Calculated properties

| crystal | system | functional | remark | quadrupole coupling constant C_Q of ¹¹⁵In [MHz] |
|---|---|---|---|---|
| amorphous InGaZnO4 cooled from the melt at 270 K/ps | In atom (bonded to 6 O at 2.06 to 2.38 Å), defect-free, quenched sample 1 | LAK on r2SCAN geometries | such values missed their lab check, which had only other elements; a learned potential made the glass | -188 |